Task: estimate the r²SCAN+rVV10 result for CsPtUTe3 (Cmcm).
Answer: volume 34 Å³/atom

Task: estimate the DFT (r2SCAN) result for the 121Sb Mössbauer spectrum of K3 O5 Rb1 Sb2 (#8).
Answer: mean isomer shift against InSb 0.52 mm/s

Q: What does DFT (r2SCAN) give for Bi1 Ca1 O5 Ta1 (#61)?
A: The nearest neighbours (Ta–O) is 1.88 Å, the nearest neighbours (Bi–O) is 2.14 Å and the nearest neighbours (Ca–O) is 2.29 Å.

Q: What does DFT (r2SCAN) give for SrNi2B2N (I4/mmm)?
A: The nearest neighbours (B–N) is 1.43 Å, the nearest neighbours (Ni–B) is 2.14 Å and the nearest neighbours (Sr–N) is 2.56 Å.